{"compound": "low-density amorphous InGaZnO4 (5.53 g/cm³)", "system": "O atom (bonded to 3 In and 1 Ga; 3.31 Å from the defect) at an O vacancy holding one H (charge -1; as H on metal; the missing O was bonded to 3 In and 1 Ga; nearest metals Ga at 1.9 Å, In at 2.6 Å, In at 2.7 Å, In at 3.1 Å and Ga at 3.2 Å)", "method": "HSE06 on r²SCAN geometries", "remark": "such values missed their lab check; a learned potential made the glass; metals trap two of the electrons, and in HSE06 such forms are almost never as stable as charge +1; includes a lasting rearrangement of the glass", "C_Q(¹⁷O) [MHz]": -2.22}
{"compound": "a-In–Ga–Zn–O with cation ratio In:Ga:Zn = 4:1:1", "system": "O atom (bonded to 3 In at 2.04 to 2.17 Å), pristine, quenched model 3", "method": "LAK on r²SCAN geometries", "remark": "such values missed their lab check; a learned potential made the glass; the sign means little, as η is near 1", "C_Q(¹⁷O) [MHz]": -3.88}
{"compound": "a-In–Ga–Zn–O with cation ratio In:Ga:Zn = 1:3:6", "system": "O atom (bonded to 2 In and 1 Zn at 1.96 to 2.24 Å), pristine, quenched model 1", "method": "r²SCAN with semicore states", "remark": "such values missed their lab check; a learned potential made the glass", "C_Q(¹⁷O) [MHz]": -4.50}
{"compound": "a-In–Ga–Zn–O with cation ratio In:Ga:Zn = 2:1:2", "system": "O atom (bonded to 1 In, 1 Ga and 1 Zn at 1.82 to 2.19 Å), pristine, quenched model 1", "method": "DFT-r2SCAN", "remark": "such values missed their lab check; a learned potential made the glass", "C_Q(¹⁷O) [MHz]": -3.54, "EFG asymmetry parameter η": 0.46}